formula & space group & case & functional & remark & result \\
\hline
a-InGaZnO4 & - & O atom (neighbours Zn at 1.93 Å (which has 4 O), Ga at 1.96 Å (4 O), Zn at 2.01 Å (5 O), In at 2.21 Å (6 O); 2.51 Å from the defect) at interstitial H (charge -1; as H on metal; nearest metals Ga at 1.7 Å, Zn at 1.7 Å, Zn at 2.8 Å, Ga at 3.1 Å and Zn at 3.2 Å) & r2SCAN ΔSCF & not checked against measurements; a learned potential made the glass; usually not the lowest form at this charge; without the cell's charged background, about 0.2 eV higher per unit of positive charge & O 1s core-level binding energy shift relative to the O average in the defect-free film -0.52 eV \\
Si4O5N2 on Si(001) & - & O atom (bonded to 3 Si at 1.74 to 1.80 Å; 0.1 Å from the defect's centre; 3.0 Å into the amorphous Si4O5N2 from the interface) at an N vacancy (charge +1; 3.0 Å into the amorphous Si4O5N2 from the interface) in a stack & HSE06 ΔSCF & atoms' shifts narrowly missed their lab check; one small model of the interface; atoms move off their sites & ΔBE (O 1s, same atom, with defect minus without) 3.10 eV \\
amorphous In-Zn oxide (In:Zn = 1:3) & - & O atom (of a hydroxyl; neighbours Zn at 2.00 Å (which has 3 O), Zn at 2.02 Å (5 O), In at 2.16 Å (6 O); H at 1.010 Å; 1.01 Å from the defect) at interstitial H (charge -1; as a hydroxyl; nearest metals Zn at 2.3 Å, Zn at 2.4 Å, In at 2.7 Å, Zn at 2.7 Å and Zn at 2.8 Å) & r2SCAN ΔSCF & a learned potential made the glass; it may ionize in a larger cell; metals trap two of the electrons, and in HSE06 such forms are almost never as stable as charge +1; without the cell's charged background, about 0.2 eV higher per unit of positive charge & O 1s core-level binding energy shift relative to the O average in the defect-free film 0.50 eV \\
alpha-quartz silica & P3_221, no. 154 & F_O–B_Si, charge 0, atom: O with 1 B at 1.37 Å and 1 Si at 1.62 Å, 1.4 Å from the defect & r2SCAN ΔSCF & such values missed their lab check & O 1s core-level shift relative to the perfect crystal -0.07 eV; initial-state contribution to the O 1s core-level shift relative to the perfect crystal -0.10 eV; final-state term of the O 1s CLS (referenced to the defect-free bulk) 0.03 eV \\
a-In2O3 & - & O atom (neighbours In at 2.10 Å (which has 6 O), In at 2.12 Å (6 O), In at 2.17 Å (6 O), In at 2.21 Å (5 O)), defect-free, melt-quenched sample 1 & r2SCAN ΔSCF & not checked against measurements; a learned potential made the glass & O 1s core-level binding energy shift relative to the O average in the defect-free film 0.51 eV \\
Si(100)-(2×1):H with H–Si–Si–H dimers & - & O atom (in CO2; bonded to C) of reacted CO2 (inserted into a surface Si-Si bond), adsorption density 0.85 nm⁻² & HSE06 ΔSCF on r2SCAN+rVV10 geometries & not checked against measurements; other products may be lower; less sure, as electrons probably drifted into a level that the hole pulls down & O 1s core-electron binding energy shift (ΔCEBE) relative to O bound to C in an isolated CO2 molecule -5.76 eV \\
rutile titanium dioxide & - & H_i–v_Ti, charge -3, atom: O with 2 Ti at 1.80 to 1.81 Å, 2.1 Å from the defect & r2SCAN ΔSCF & such values missed their lab check & O 1s core-level shift relative to the perfect crystal -0.41 eV; initial-state contribution to the O 1s core-level shift relative to the perfect crystal -0.33 eV; final-state term of the O 1s CLS (referenced to the defect-free bulk) -0.08 eV \\
a-In–Ga–Zn–O with cation ratio In:Ga:Zn = 3:1:2 & - & O atom (neighbours Zn at 1.98 Å (which has 4 O), In at 2.13 Å (6 O), In at 2.19 Å (6 O), In at 2.23 Å (5 O)), defect-free, melt-quenched sample 2 & HSE06 ΔSCF on r2SCAN geometries & not checked against measurements; a learned potential made the glass & O 1s core-level binding energy shift relative to the O average in the defect-free film -0.52 eV \\